According to r2SCAN, orthorhombic MnLu₂Si₄ (No. 38) has a cell volume per atom of 17.2 Å³ per atom.

At the r2SCAN+rVV10 level, tetragonal Mn₄UP₂ (No. 136) shows a cell volume per atom of 14.8 Å³ per atom.

According to r2SCAN+rVV10, rhombohedral Tl₂PtK (No. 166) has a cell volume per atom of 29.7 Å³ per atom.

At the PBE level, MnIr3Si (P4/nmm) shows a cell volume per atom of 14.3 Å³ per atom.

According to PBE, tetragonal Cu₂YBS₄ (No. 121) has a cell volume per atom of 16.6 Å³ per atom.

At the r2SCAN level, monoclinic V₂O₅H₃ (No. 8) shows a cell volume per atom of 8.6 Å³ per atom.

According to r2SCANh, cubic PbScLi (No. 216) has a cell volume per atom of 25.5 Å³ per atom.

At the PBEsol level, trigonal Be₆CuMn₂ (No. 164) shows a cell volume per atom of 8.6 Å³ per atom.